DFT results

| Compound | Space group | Functional | Remark | net spin moment [μ_B/atom] |
|---|---|---|---|---|
| orthorhombic TiGeRuO6 | Cmm2 | DFT-r2SCAN | - | 0.00 |
| orthorhombic niobium oxide phosphate | Ima2 | DFT-r2SCAN | - | 0.00 |
| monoclinic Al3C2N | Cm | DFT-r2SCAN | - | 0.00 |
| chalcopyrite lithium indium selenide | - | DFT-HSE06 | - | 0.00 |
| hexagonal ZrRuP2 | P6_3/mmc | r2SCAN+rVV10 | - | 0.00 |
| monoclinic PtHfTeSe6 | Pm | r2SCAN+rVV10 | - | 0.00 |
| ZrCo3Ge3 | I4/mmm | DFT-r2SCAN | the magnetic order is undecided | 0.13 |
| monoclinic AgSbTe3 | C2 | HSE06+D3 | - | 0.00 |
| orthorhombic NiGaS2 | I2_12_12_1 | r2SCAN+rVV10 | - | 0.25 |
| monoclinic CaHg2O3 | C2 | DFT-r2SCAN | - | 0.00 |
| cubic Ru2HfGe | Fm-3m | DFT-r2SCAN | - | 0.00 |
| TiTa3C | Amm2 | DFT-r2SCAN | - | 0.00 |
| cubic V3CoGaN | P2_13 | DFT-r2SCAN | - | 0.26 |
| tetragonal LiCuIn2Te4 | I-4 | r2SCAN+rVV10 | - | 0.00 |
| triclinic CoTi2Te5 | P-1 | r2SCAN+rVV10 | - | 0.15 |
| orthorhombic Cr2Mo4O9 | Pbcn | r2SCAN+U | - | 0.00 |
| orthorhombic Co3MoN4 | Pmn2_1 | DFT-r2SCAN | - | 0.00 |
| NdMnSbO | P4/nmm | DFT-r2SCAN | 4f moments left out | 0.00 |
| monoclinic Gd2Ni2O5 | P2_1/c | r2SCAN+U | the magnetic order is undecided | 0.39 |
| triclinic BiSc2F3 | P-1 | r2SCAN+rVV10 | - | 0.00 |
| monoclinic Ni2Ga2O5 | C2/m | r2SCAN+U | - | 0.00 |
| monoclinic ZrTa2O7 | P2_1/c | r2SCAN+rVV10 | - | 0.00 |
| trigonal Li3IrH6 | P-31m | DFT-r2SCAN | - | 0.00 |
| InGa5N4 | C2/m | DFT-r2SCAN | - | 0.00 |